Calculated properties

Task: estimate the LDA result for a neutral Mo-on-Te antisite (Mo_Te) (site 1 of 2) in a sheet of molybdenum(IV) telluride (MoTe2) (calculated in a cell of 36 atoms) (remark: doubtful).
Answer: work function Φ 4.57 eV